Simulation summary

According to r2SCAN+rVV10, the reaction SiH2Cl* → SiH2* + Cl* (decomposition of an adsorbed fragment; the group's Cl moves to a surface Si atom that is three or more bonds from its site, and its Si atom bonds to a surface Si atom that is two bonds from its site) at the two atoms of one dimer (Si-SiH2Cl and Si-Cl) on otherwise clean Si(001)-2×1, strained by −1.5% in its plane (2.29 nm² cell) has a ZPE correction to the barrier of -0.01 eV. At the r2SCAN+rVV10 level, the etch step (*O)3TiF + HF(g) + H2O(g) → (*O)2TiF2···*OH + H2O(g) (HF adding across the Ti-O back bond, with H2O as the proton's relay; Ti in place of the reacting Si atom) on α-cristobalite SiO2(101) slab terminated by 4.9 single Si–OH groups per nm² of surface (1.63 nm² surface cell) (remark: a lower adsorbed state, with the proton already passed, may exist) shows a change in zero-point energy from the adsorbed reactant to the transition state of -0.01 eV and a vibrational zero-point term in the energy of co-adsorption of both unreacted molecules of 0.18 eV.